{"compound": "ordered In0.8Ga0.2As0.2Sb0.8", "space_group": "Imm2", "method": "PBEsol", "remark": "without LO-TO splitting", "maximum zone-center phonon frequency (no LO-TO splitting) [cm-1]": 205}
{"compound": "MnCoSi4", "space_group": "P4/mmm", "system": "cell parameters taken from MnOsSi4", "method": "r2SCAN", "remark": "without LO-TO splitting", "maximum zone-center phonon frequency (no LO-TO splitting) [cm-1]": 474}
{"compound": "Hf3Ge3N8", "space_group": "R-3m", "system": "(11-20) plane strained biaxially by +3%, remaining dimensions unchanged", "method": "PBEsol", "remark": "without LO-TO splitting", "maximum zone-center phonon frequency (no LO-TO splitting) [cm-1]": 787}
{"compound": "SrZnSO5", "space_group": "C2/c", "method": "HSE06", "remark": "without LO-TO splitting", "maximum zone-center phonon frequency (no LO-TO splitting) [cm-1]": 836}